Simulation summary

B2 IrLu, +1% biaxial (001) strain at constant perpendicular cell length / r2SCAN / E_strain: 3.627 meV/atom / half-trace of the in-plane stress tensor (compression negative): 3.742 GPa
wurtzite InAs [P63mc], +2% biaxial strain in the (0001) plane / PBE / E_strain: 7.339 meV/atom / half-trace of the in-plane stress tensor (compression negative): 1.939 GPa
wurtzite AlN, biaxial ε∥ = +2%, (0001) plane / r2SCAN+D4 / E_strain: 12.11 meV/atom / half-trace of the in-plane stress tensor (compression negative): 9.089 GPa
Cu7MnSb4 [#38], +1% [001] uniaxial strain / PET-OMat-S (machine-learned potential) / E_strain: 0.539 meV/atom / uniaxial normal stress (compression negative): 1.037 GPa
ZnMgO2 [#164], -1.2% [11-20] uniaxial strain / rigid-ion Morse (force field) / E_strain: 1.166 meV/atom / uniaxial normal stress (compression negative): -3.379 GPa
BeBr2 [Ibam], -3.6% uniaxial strain along [001] / LDA / E_strain: 5.454 meV/atom / uniaxial normal stress (compression negative): -1.858 GPa
SnGa4O8 [#12], biaxial ε∥ = +4.5%, (100) plane / MACE-MPA-0 (machine-learned potential) / E_strain: 39.27 meV/atom / half-trace of the in-plane stress tensor (compression negative): 11.30 GPa
MoWS2Se2 [#8], +0.8% [010] uniaxial strain / GFN1-xTB (tight binding) / E_strain: 0.560 meV/atom / uniaxial normal stress (compression negative): 1.230 GPa
Sn2Si3Ge5 [#44], +3% [010] uniaxial strain / PBEsol / E_strain: 7.349 meV/atom / uniaxial normal stress (compression negative): 3.249 GPa
Zn3CdS3Se [#160], biaxial ε∥ = +2%, (0001) plane / Stillinger-Weber (force field) / E_strain: 7.378 meV/atom / half-trace of the in-plane stress tensor (compression negative): 2.591 GPa
Mg3P2 [#164], biaxial ε∥ = +0.5%, (0001) plane / PBE / E_strain: -0.803 meV/atom / half-trace of the in-plane stress tensor (compression negative): 0.604 GPa
GaIn5N6 [#156], -2% [11-20] uniaxial strain / PET-OMat-S (machine-learned potential) / E_strain: 3.084 meV/atom / uniaxial normal stress (compression negative): -3.256 GPa
Sn3GeS8, nanosheet, +1% uniaxial strain along the shortest lattice vector / PBEsol / E_strain: 0.697 meV/atom / uniaxial stress (tension positive): 0.702 N/m
MoSSe, nanosheet, +2.4% uniaxial strain along the shortest lattice vector / PBE / E_strain: 5.489 meV/atom / uniaxial stress (tension positive): 2.444 N/m
MoSe2, nanosheet, biaxial strain ε∥ = +2% / PBEsol / E_strain: 10.33 meV/atom / mean normal membrane stress (tension positive): 2.684 N/m
cubic TiBaO3 [#221], shear strain of +1.5% between the [110] and [001] directions / PBEsol / E_strain: 0.994 meV/atom / τ_shear: 1.894 GPa
Zn2Cd2Se3Te [#25], shear strain of +3.6% between the [001] and [010] directions / PBE / E_strain: 2.857 meV/atom / τ_shear: 0.912 GPa
Cs3BrI2 [#123], +1.5% biaxial (001) strain at constant perpendicular cell length / MACE-MPA-0 (machine-learned potential) / E_strain: 1.668 meV/atom / half-trace of the in-plane stress tensor (compression negative): 0.361 GPa
Sb2Te3 [#62], biaxial ε∥ = +3%, (100) plane / PET-OMat-S+D3(BJ) (machine-learned potential) / E_strain: 9.727 meV/atom / half-trace of the in-plane stress tensor (compression negative): 1.538 GPa
ZnCdSSe [#25], under uniaxial strain of +3.6% in the [010] direction, other dimensions fixed / Stillinger-Weber (force field) / E_strain: 11.31 meV/atom / uniaxial normal stress (compression negative): 4.159 GPa
RhSi [P21/c], -3.6% uniaxial strain along [001] / PBE / E_strain: 13.32 meV/atom / uniaxial normal stress (compression negative): -8.712 GPa
AlIn3N4 [Cm], -1.5% biaxial strain in the (010) plane / GFN1-xTB (tight binding) / E_strain: 3.075 meV/atom / half-trace of the in-plane stress tensor (compression negative): -2.060 GPa
Ga2In2P3As [#160], under uniaxial strain of +3% in the [0001] direction, other dimensions fixed / GFN1-xTB (tight binding) / E_strain: 8.369 meV/atom / uniaxial normal stress (compression negative): 3.597 GPa
CoCu [P-6m2], +0.8% uniaxial strain along [11-20] / PET-OMat-S (machine-learned potential) / E_strain: 0.394 meV/atom / uniaxial normal stress (compression negative): 1.410 GPa
monoclinic NiP2 [#15], biaxial ε∥ = +1.6%, (100) plane / r2SCAN / E_strain: 9.079 meV/atom / half-trace of the in-plane stress tensor (compression negative): 6.183 GPa
alpha-Ga2O3 [#167], biaxial ε∥ = -1.2%, (0001) plane / GFN1-xTB (tight binding) / E_strain: 2.877 meV/atom / half-trace of the in-plane stress tensor (compression negative): -3.729 GPa
Si7Ge [P-43m], -2.4% biaxial strain in the (001) plane / r2SCAN / E_strain: 13.93 meV/atom / half-trace of the in-plane stress tensor (compression negative): -4.663 GPa
KTaO3 [Pm-3m], +1.6% biaxial strain in the (001) plane / MACE-MPA-0 (machine-learned potential) / E_strain: 8.323 meV/atom / half-trace of the in-plane stress tensor (compression negative): 6.157 GPa
Sn2Ag3Cu3 [#25], +2% biaxial (001) strain at constant perpendicular cell length / PBEsol (remark: doubtful) / E_strain: 8.452 meV/atom
Cd3MgTe4 [#156], +3% [11-20] uniaxial strain / PBE / E_strain: 3.362 meV/atom / uniaxial normal stress (compression negative): 1.040 GPa
demicheleite-(I) (BiSI) [Pnma], +3% uniaxial strain along [010] / PBE+D3(BJ) / E_strain: 3.359 meV/atom / uniaxial normal stress (compression negative): 1.175 GPa
Ni8GeSi7 [Pm], +1% biaxial strain in the (100) plane / GFN1-xTB (tight binding) (remark: doubtful: it relaxed to a cell whose proportions differ from the given one's by over 8%) / E_strain: 0.684 meV/atom / half-trace of the in-plane stress tensor (compression negative): 1.014 GPa